Computed values

HfTi2N3 [P-3m1] by PET-OMAD-S (machine-learned potential) → formation energy from the elements -1.93 eV per atom
rhombohedral Co$_{2}$Ni$_{2}$Al$_{3}$ [R$\bar{3}$m, rhombohedral] by DFT-PBEsol → formation energy from the elements -0.09 eV per atom
trigonal TaVC$_{2}$ [P3m1, trigonal] by PET-OMat-S (machine-learned potential) → formation energy from the elements -0.04 eV per atom
ZrGeSiO6 [P2] by MACE-MPA-0 (machine-learned potential) → formation energy from the elements -2.62 eV per atom
HfZrO4 [P-4m2] by DFT-PBE → formation energy from the elements -3.42 eV per atom
Na2Cu4S3 [C2/m] by r2SCAN+rVV10 (remark: doubtful: it includes the strain energy of another functional's geometry) → formation energy from the elements -0.66 eV per atom
tetragonal In$_{5}$N$_{2}$Sb$_{3}$ [I$\bar{4}$m2, tetragonal] by DFT (LDA) → formation energy from the elements 0.11 eV per atom
tetragonal In$_{2}$Co$_{3}$Ni$_{3}$C$_{2}$ [P$\bar{4}$m2, tetragonal] by DFT (LDA) (remark: doubtful: it includes the strain energy of another functional's geometry) → formation energy from the elements -0.05 eV per atom
orthorhombic SiWO$_{4}$ [Cmmm, orthorhombic] by DFT-PBEsol → formation energy from the elements -2.35 eV per atom
LiNO₃ [No. 160] by DFT-PBEsol → formation energy from the elements -0.99 eV per atom [measured: LiNO3 (R-3c): formation enthalpy -483.1 kJ/mol (298 K)]
TiTaCSi [R3m] by DFT-PBE → formation energy from the elements -0.59 eV per atom
KNa4AuSb2 [R-3m] by SevenNet-0+D3(BJ) (machine-learned potential) → formation energy from the elements -0.47 eV per atom